{"formula": "PbSnSSe", "sg": "R3m, no. 160", "xc": "PET-OMAD-S (machine-learned potential)", "V/N [Å³/atom]": 26.0}